Simulation summary

formula; symmetry; case; functional; remark; A(¹¹⁵In) principal value (smallest in magnitude) [MHz]; intermediate-magnitude principal value of the ¹¹⁵In hyperfine tensor [MHz]; principal ¹¹⁵In hyperfine coupling constant of largest magnitude [MHz]
cubic indium monophosphide; F-43m, No. 216; gallium at the phosphorus position (Ga_P), charge 0, spin 1, about C3v symmetry, nucleus: In with 4 P at 2.55 to 2.56 Å, 6.55 Å from the atom with the most spin, mean of 3 alike; HSE06; "the ground state is unsure; the isotropic part lacks core polarization"; 9.08; 9.32; 15.4